Task: estimate the r2SCAN on r2SCAN+rVV10 geometries result for a surface Si atom (bonded to 3 O, and to Si of the adsorbate; 1.7 Å below the adsorbate-free surface's top heavy atom) beside reacted SiH2 (turned into H3OSi (with OH from the slab, on Si)) on α-cristobalite SiO2(101) with 4.9 single silanols per nm² (coverage 0.61 per nm²) (remark: other products may be lower).
Answer: ground-state q<sub>Bader</sub>(Si) 2.20 e and Q<sub>Bader</sub> of Si (final state, incl. core-hole charge) 2.17 e

Task: estimate the DFT-PBEsol result for anatase TiO2 with 2 In for Ti and 1 Mo for Ti in 8 formula units (lowest arrangement found, stress-free, space group P1, the ideal anatase cell's axes a ≤ b) (remark: not checked against measurements).
Answer: length of lattice vector a 3.796 Å, lattice parameter b 3.803 Å, c 10.235 Å, cell volume per formula unit 36.92 Å3 and maximum deviation from 90° of the angles between lattice vectors 1.4 degrees

Q: What does HSE06 (partly with r2SCAN force constants) + T-matrix and Boltzmann transport give for F on As's site in cubic BAs (space group F-43m) (charge -1, 1 unpaired electron, F relaxed off the site, no free-carrier scattering) (remark: the same calculation in r2SCAN missed its lab check on dopants that give free carriers; leaves out scattering by the defect's spin or reorientation)?
A: The 300 K lattice thermal conductivity at a defect density of 1E17 cm-3 is 1560 W/(m K), the lattice thermal conductivity at 300 K for a defect concentration of 1 × 10¹⁸ cm⁻³ is 1180 W/(m K), the κ<sub>ph</sub> (T = 300 K, n<sub>def</sub> = 1 × 10¹⁹ cm⁻³) is 416 W/(m K) and the phonon thermal conductivity at 300 K and a defect density of 1 × 10²⁰ cm⁻³ is 110 W/(m K).

Q: What does r2SCAN+rVV10 give for a substrate-free HfO<sub>2</sub> film 8 cation layers thick, cut parallel to the (100) plane of the tetragonal P42/nmc crystal (indexed on a 3.6 × 3.6 × 5.2 Å cell, with 3 H2O taken up on each face per 37 Å² cell) (remark: this method missed its lab check; it may have no barrier to the lower form; rough, as the bare film leaves this phase; only metastable)?
A: The adsorption energy per H<sub>2</sub>O relative to the bare film (negative if favorable) is -1.384 eV.

Task: estimate the RPBE + defect scattering theory result for carbon on the silicon site in tetragonal zirconium silicide (Zr<sub>2</sub>Si) (space group I4/mcm, no. 140) (remark: not checked against measurements).
Answer: Tr(Δρ<sub>0</sub>)/(3c) (c → 0) 7.57 μΩ cm per at.%

Q: What does r2SCAN+rVV10 give for adsorbed C<sub>2</sub>H<sub>6</sub> on clean Cu<sub>2</sub>O(111) (coverage 0.81 per nm², intact)?
A: The shortest adsorbate–surface C–Cu distance is 2.29 Å, the shortest adsorbate–surface H–Cu distance is 1.85 Å, the largest change in C-H bond length on adsorption is 0.030 Å and the largest C-C bond length change, adsorbed minus free molecule is -0.002 Å.

Task: estimate the scalar-relativistic MP2 result for an isolated pair of neutral He and Hg atoms (lowest electronic state found, relative to the separate atoms) (remark: not checked against measurements).
Answer: interaction energy ΔE<sub>int</sub> at 2.4 Å 0.266 eV, interaction energy ΔE<sub>int</sub> at 2.6 Å 0.134 eV, interaction energy ΔE<sub>int</sub> at 2.8 Å 0.062 eV and interaction energy ΔE<sub>int</sub> at 3 Å 0.025 eV

Task: estimate the a collision-limit estimate on ωB97M-V//PBE0-D3(BJ) result for the gas-phase reaction BiMe2F → BiMe2 + F (remark: not checked against measurements).
Answer: log10 of the upper-bound first-order rate constant (s⁻¹) in the high-pressure limit at 200 °C -29.6, log10 of the upper-bound first-order rate constant (s⁻¹) in the high-pressure limit at 300 °C -21.5 and log10 of the upper-bound first-order rate constant (s⁻¹) in the high-pressure limit at 400 °C -15.9

Task: estimate the RPBE//rev-vdW-DF2 result for O<sub>2</sub>(ads) → 2 O(ads) on acac-covered Ir(111) (3.1 ligands nm⁻²) (1.61 nm² cell, acac: acetylacetonate) (remark: the layer has a lower arrangement that the search missed; the barrier may be far too high, as the path may not begin at the reactant's lowest pose; counts from the reactant's rearranged layer; the top may be too high, as its layer is in a higher form than the reactant's; the search may have missed a lower arrangement of the layer; the clean surface's cell may differ in width).
Answer: ΔΔE_TS (covered − clean, each vs. gas phase) 0.46 eV

Task: estimate the PBEsol at r2SCAN's lattice result for Be on C's site next to interstitial H in C (space group Fd-3m) (charge -1, Cs symmetry, local vibrational mode: the 3rd highest of 3).
Answer: ν<sub>harm</sub> 1378 1/cm

Q: What does HSE06-D3(BJ)//r2SCAN+rVV10 give for the etch step (*Si)GeCl3 → *SiCl + GeCl2(g) (GeCl2 leaving; once the site has reacted with 2 HCl) on (100) surface of Si<sub>0.5</sub>Ge<sub>0.5</sub> in the 2×1 reconstruction with one Cl at each end of every dimer (at the Ge that starts bonded to Cl at 2.15, Cl at 2.16, Cl at 2.16 and Si at 2.45 Å, whose 2.16 Å bond breaks, whose 2.45 Å bond breaks, 1.22 nm² cell) (remark: r2SCAN+rVV10 missed its lab check on barriers; includes the strain of a crowded layer; one random arrangement of the alloy)?
A: The activation energy E<sub>a</sub> is 0.92 eV.

Q: What does DFT-PBEsol give for Y-doped tetragonal (P42/nmc) ZrO<sub>2</sub> with Y on 6.25% of cation sites and compensating vacancies on 1.56% of O sites (clamped to the polar phase's (111) plane at -1% biaxial strain, in its own lowest orientation, one quasi-random Zr30Y2O63 cell) (remark: not checked against measurements)?
A: The calculated energy gap (counting any defect levels) is 3.96 eV.

Q: What does r2SCAN with a full core hole give for an O atom (neighbours Ga at 1.80 Å (which has 4 O), In at 2.11 Å (5 O), In at 2.17 Å (5 O); 1.6 Å from the defect) at an O vacancy (charge +2; the missing O was bonded to 2 In, 1 Ga and 1 Zn; nearest metals Zn at 2.0 Å, Ga at 2.4 Å, In at 2.4 Å, In at 2.4 Å and Zn at 3.2 Å) in a-In–Ga–Zn–O with cation ratio In:Ga:Zn = 2:1:2 (1 eV broadening, energy scale calibrated to ZnO's measured peak) (remark: such values missed their lab check; a learned potential made the glass; includes a lasting rearrangement of the glass)?
A: The O K-edge absorption onset at a cross section of 0.25 Mb is 531.98 eV, the E<sub>centroid</sub> (O K-edge XAS, 528–548 eV) is 538.78 eV, the oxygen K-edge absorption peak energy (1st of 4 peaks) is 533.6 eV, the photon energy of O K-edge absorption peak 2 of 4 is 535.9 eV, the O K-edge XANES peak position (peak 3 of 4) is 540.9 eV and the 4th peak energy in O K-XANES (of 4 peaks) is 546.1 eV.

Task: estimate the r2SCAN-D4//ωB97X-D3(BJ) result for the gas-phase dissociation Rh(EtCp)2 → Rh(EtCp) + EtCp (remark: not checked against measurements).
Answer: BDE(0 K) 3.87 eV

Q: What does CCSD(T)//ωB97X-D3(BJ) give for the gas-phase ion-pair formation e⁻ + TiEtCl3 → TiEtCl2⁺ + Cl⁻ + e⁻ (remark: not checked against measurements; some of this molecule's thresholds have a large triples correction)?
A: The thermodynamic threshold (T = 0 K) is 8.35 eV.

Task: estimate the r2SCAN+rVV10 result for the reaction Si-CH3 + H2O → Si-OH + CH4 of one molecule with one Si-CH3 bond in amorphous carbon-doped silicon oxide (SiCOH) with a methyl/Si molar ratio of one third (represented by Si<sub>30</sub>C<sub>10</sub>O<sub>55</sub>H<sub>30</sub>) (at one 1.83 Å bond picked for a low transition state, with the attacked Si bonded to 3 O and 1 C, and the leaving C to 3 H and 1 Si at angles of 110°, 111° and 112° to the bond, at the transition state) (remark: the glass is a bond-switching model).
Answer: imaginary frequency (rest of the glass fixed) 1220 1/cm, distance between the attacked Si and the leaving C 2.16 Å, d(Si–O) between the attacked atom and the O from the molecule 1.80 Å, interatomic distance between the reacting molecule's O and the migrating H 1.19 Å and d(C_leaving–H_transferred) 1.41 Å

Q: What does harmonic transition-state theory on rev-vdW-DF2 give for the reaction Ru(chd)(CO)3* → Ru(cyclo[CH2CHCHCHCHCH])(CO)3* + H* on Ru(0001) precovered with 7.5 O per nm² (1.59 nm² cell, chd: 1,3-cyclohexadiene) (remark: this method missed its lab check on clean surfaces' barriers; may be too fast, as any rise to the separated fragments isn't counted)?
A: The log₁₀ of the forward rate constant k<sub>f</sub> (s⁻¹) at 200 °C is 3.8, the log₁₀ of the forward rate constant k<sub>f</sub> (s⁻¹) at 300 °C is 5.7, the log₁₀ of the forward rate constant k<sub>f</sub> (s⁻¹) at 400 °C is 7.1 and the common logarithm of the reaction probability per surface collision from the gas phase at 300 °C, layer blocking not included is 0.0.

Task: estimate the ωB97M-V//ωB97X-D3(BJ) result for gaseous SiHI (name: iodosilylene) (remark: not checked against measurements).
Answer: EA_vert 1.20 eV, adiabatic electron affinity EA_ad 1.40 eV and E(neutral) − E(anion) at the anion's equilibrium geometry 1.48 eV

Task: estimate the transition-state theory on rev-vdW-DF2//r2SCAN+rVV10 result for the reaction SiH3* → SiH2* + H* (decomposition of an adsorbed fragment; the group's H moves to a surface Si atom that is bonded to its site, and its Si atom bonds to a surface Si atom that is bonded to its site) at neighbouring atoms of two dimers in one row (Si-SiH3 and Si-H) on Si(001)-(2×1) with no spectator adsorbates around the reaction site (2.36 nm² cell) (remark: r2SCAN+rVV10 missed its lab check on barriers; a state with two lone dangling bonds may have a lower, spin-polarized form).
Answer: decadic logarithm of the kinetic constant for passing over the barrier, k in s⁻¹, at 400 °C 8.8, decadic logarithm of the kinetic constant for passing over the barrier, k in s⁻¹, at 600 °C 9.6, decadic logarithm of the kinetic constant for passing over the barrier, k in s⁻¹, at 800 °C 10.0 and decadic logarithm of the kinetic constant for passing over the barrier, k in s⁻¹, at 1000 °C 10.3

Task: estimate the rev-vdW-DF2 on r2SCAN+rVV10 geometries result for the reaction Si-H + NH3 → Si-NH2 + H2 of one molecule with one Si-H bond in hydrogenated amorphous silicon nitride (SiN:H) with 20% H (modelled as Si44N62H26) (at the bond with the lowest transition state found) (remark: barely checked against measurements; the glass is a bond-switching model; probably about 0.2 eV too low, to judge by coupled cluster on molecules).
Answer: reaction barrier measured from the molecule's most stable state beside the bond 1.42 eV

Q: What does HSE06 on r2SCAN geometries give for an O atom (bonded to 4 In; 3.34 Å from the defect) at an O vacancy (charge +2; the missing O was bonded to 3 In and 1 Zn; nearest metals Zn at 2.1 Å, In at 2.4 Å, In at 2.7 Å, In at 2.8 Å and Ga at 3.2 Å) in amorphous In-Ga-Zn oxide (In:Ga:Zn = 4:1:1) (remark: such values missed their lab check; a learned potential made the glass; includes a lasting rearrangement of the glass; the sign means little, as η is near 1)?
A: The ¹⁷O quadrupolar coupling constant C_Q is 2.63 MHz.

Task: estimate the DFT-r2SCAN result for F occupying the oxygen site in a-InGaZnO<sub>4</sub> (at an O site originally bonded to Ga at 1.83 Å, Ga at 1.85 Å, Zn at 1.96 Å) (remark: a learned potential made the glass; not checked against measurements; one site in one model; the ion has left its site, so it's more like an interstitial near a neutral vacancy).
Answer: trap depth E<sub>c</sub> − E<sub>t</sub> (1-/1+) -0.76 eV

Task: estimate the B3LYP-D4/C-PCM result for the first intermediate in the aqueous cleavage of the Si-O bond of SiF3-OSi(OH)3 (a cluster model of SiO2) by HF2⁻ with NH4⁺ (3 further explicit waters, etchant at 1 mol/L, its parts already together, associative path; at this point: adduct).
Answer: d(Si–O) for the bond to the leaving group 1.645 Å

Q: What does rev-vdW-DF2 give for Ti(NH3)I adsorbed on N/Ti-terminated TiN(100)?
A: The shortest Ti-N distance (adsorbate Ti, surface N) is 1.90 Å, the shortest Ti-Ti bond length at the adsorbate/surface interface is 2.74 Å, the shortest I-Ti distance (adsorbate I, surface Ti) is 3.08 Å, the r(Ti–I) within the adsorbate is 2.71 Å, the r(Ti–N) within the adsorbate is 2.22 Å and the r(N–H) within the adsorbate is 1.03 Å.